Computed values

compound; symmetry; system; theory; result; measured
Ge₃C; P6̄m2; -; r2SCAN; density of electronic states g(E) within roughly 0.2 eV on either side of the Fermi level 0.219 states/eV per atom; -
ZnO(110); F4̄3m; 9.8 Å slab; LDA; calculated energy band gap 1.1 eV; bulk ZnO (zinc blende, F-43m): band gap = 3.27 eV